Crystal; Space group; System; Theory; Result
In3AlAs4; R-3m; Al(As)^0 (next to 6 In), 32-site supercell; PBEsol; mean density of states in a window of roughly ±0.4 eV centred on EF 0.424 states/eV per atom
Fr2ThAt6; Fm-3m; I(At), 1 out of 24; HSE06; substitutional energy 0.1 eV
(1 0 0)-oriented Bi2Se2Te surface; Immm; 10.6 Å slab; r2SCAN; "average nearest-neighbor distance 2.845 Å; z_max − z_min of the slab's atomic positions 8.919 Å; shortest interatomic distance d_min 2.725 Å"
Y4AgZn; P4/mmm; (101) surface, 10.2 Å film; PBEsol; E_surf 1.3 J m⁻²